Simulation summary

monoclinic Ge<sub>5</sub>Si<sub>3</sub> (Cm), (001) plane strained biaxially by +2% by DFT (r2SCAN) -> energy relative to the unstrained cell 9.065 meV/atom, mean in-plane stress, positive in tension 3.358 GPa